Simulation summary

Calculations on Ag3Au3Sb2S6 (space group P1) (gap: HSE06, wavelength: 589, thickness: 500) with r²SCAN+rVV10 yield a theoretical Kane energy at the minimum direct band gap of 0.29 eV.
With DFT-r2SCAN, we obtain for Sr2ZnN2 (space group I4/mmm) a calculated density of 4.70 g/cm³, an energy relative to competing phases of -149 meV per atom and a cohesion energy of 3.65 eV per atom.
Calculations on KMnAsO4 (space group R-3) with DFT-r2SCAN yield a site magnetic moment (max.) of 4.16 μB, a magnetic polarization J of 0.00 T and a ferromagnetic stabilization energy relative to the lowest competing magnetic order of -78 meV per magnetic atom.
With DFT-r2SCAN, we obtain for BaCa2Cd5Zn (space group C2/m) a theoretical energy gap of 0.00 eV.